Formula & Symmetry & Case & Functional & Remark & Result \\
\hline
monoclinic MgMoO$_{4}$ (magnesium molybdate) & P2$_{1}$/c & - & r2SCAN+U & - & magnetic moment 0.00 μB/atom \\
dirhodium trioxide(II) & - & temperature: 300, grain: 20 & DFT (r2SCAN) & - & lattice thermal conductivity along c at 300 K by the Boltzmann equation in r2SCAN 49.62 W/(m K) \\
cubic NbNi$_{4}$Zn & F-43m & - & DFT (r2SCAN) & - & density 9.01 g/cm³; energy above competing phases 74 meV/atom; cohesive energy 4.62 eV/atom; states at Fermi level 0.72 per eV per atom \\
ScCoAlB6 & Pmma & - & DFT (r2SCAN) & - & density 4.23 g/cm³; energy above competing phases 9 meV/atom; cohesive energy 5.94 eV/atom; states at Fermi level 0.16 per eV per atom \\
rhombohedral CaHfO$_{3}$ (calcium hafnium oxide) & R-3 & - & DFT (r2SCAN) & - & volume 13.5 Å³/atom \\
AlCrO3 & R3c & - & r2SCAN+U & - & shear modulus 141 GPa; Young's modulus 354 GPa \\
Hf2TaPt6 & Cmcm & - & DFT (r2SCAN) & with spin-orbit coupling & energy above competing phases 46 meV/atom \\
orthorhombic AlSbO$_{4}$ (aluminium antimonate) & Cmmm & - & DD-RSH-CAM with spin-orbit coupling & - & theoretical band gap 5.44 eV \\